According to r2SCAN molecular dynamics, the recoil ejection of Hf from the surface of non-crystalline HfO2 carrying OH at 6.7 nm⁻² (kick along the outward normal to the Hf atom, which has 7 Hf-O bonds to the surface and lies 4.27 Å below the highest atom, 1.19 nm² cell at 0 K, one trajectory after a recoil of 27.55 eV, the departing fragment being the kicked atoms with any ligands that hung on them, less any that have broken away) (remark: a learned potential made the glass) has a Δz of the departing fragment at 221.8 fs of 6.53 Å and a Δz of the departing fragment at 248.8 fs of 7.02 Å.